DFT results

Within DD-PBE0 on HSE06 geometries, a Fe atom occupying a Ga lattice site adjacent to a Si atom occupying a Ga lattice site in gallium nitride (charge +1, spin 5/2, about C1 symmetry, nucleus: Ga with 4 N at 1.95 Å, 3.2 Å from the atom with the most spin) is found to have a quadrupole coupling eQVzz/h of ⁶⁹Ga of -2.08 MHz and a net spin on the atom (in its Voronoi cell) of 0.011 electrons.
Within PBEsol on HSE06 geometries, a Be atom occupying a Ga lattice site adjacent to a Ca atom occupying a Ga lattice site in β-gallium(III) oxide [C2/m, No. 12] (charge -1, spin 1/2, on the Ga site with 4 O at a mean 1.84 Å and the Ga site with 6 O at a mean 2.00 Å, about C1 symmetry, nucleus: Ga with 6 O at 1.92 to 2.08 Å, 4.0 Å from the atom with the most spin) is found to have a quadrupole coupling eQVzz/h of ⁶⁹Ga of 9.63 MHz and a net spin on the atom (in its Voronoi cell) of 0.001 electrons.